Simulation summary

Compound  Symmetry  System  Theory  Trapping energy E_trap [eV]  Height of the level above the top of the valence band [eV]  Energy cost of the lattice distortion [eV]  Hopping barrier [eV]
Ag₂TeO₃ (silver(I) tellurite)  P2₁/c  self-localized hole  DFT (r2SCAN)  0.36  1.06  0.70  0.20